DFT results

Within WC, an ordered In0.5Ga0.5N(11-20) slab (#156) (film thickness 5.0 Å) is found to have an ionization energy of 5.22 eV.

Within DFT-PBEsol, a nanosheet of PbBrI (#156) (2 monolayers) (remark: doubtful) is found to have an ionization energy of 6.16 eV.

The (100) surface of Sc5AlN6 (C2/m) (6.7 Å film) was studied in DFT (LDA), where its ionization energy equals 3.70 eV.

A thin film exposing the (110) face of cadmium(II) oxide (ca. 9 Å thick) was studied in WC, where its ionization energy equals 5.76 eV.

a rock-salt magnesium sulphide(001) slab (#225) (film thickness 10.4 Å) was studied in PW91, where its ionization energy equals 5.65 eV.

Within DFT-PBEsol, a nanosheet of HfSSe is found to have an ionization energy of 5.63 eV.

an ordered Zr0.5Ti0.5O2(100) slab (#4) (film thickness 4.8 Å) was studied in DFT-PBE, where its ionization energy equals 7.07 eV.

A nanosheet of alpha-molybdenum ditelluride (number of layers: 1) was studied in DFT-PBE, where its ionization energy equals 4.86 eV. When MoTe2 (P63/mmc) is measured, the ionisation energy is 4.9 eV ((0001) face, photoemission).

The (10-10) surface of wurtzite ZnS (P63mc) (13.1 Å film) was studied in HSE06@PBE, where its ionization energy equals 6.79 eV. In experiments on ZnS (phase not stated), the ionisation energy is 7.5 eV.

Within DFT-r2SCAN, a nanosheet of gallium(II) selenide is found to have an ionization energy of 6.04 eV.

A nanosheet of Sn2Ge2P2IBr was studied in HSEsol (remark: doubtful), where its ionization energy equals 5.56 eV.

Within DFT-r2SCAN, a nanosheet of BaCaBi2S4F2 is found to have an ionization energy of 5.40 eV.